Computed values

CCr2NNb2 (P4mm)
functional: GGA-PBEsol
electronic DOS in a window of about ±0.4 eV centered on the Fermi energy: 0.473 states/eV per atom